Calculated properties

r2SCAN with semicore states run on InGaZnO4 in the amorphous phase, In atom (bonded to 6 O at 2.09 to 2.38 Å), pristine, quenched model 5 (remark: such values missed their lab check, which had only other elements; a learned potential made the glass) finished: quadrupole coupling C_Q of ¹¹⁵In = 291 MHz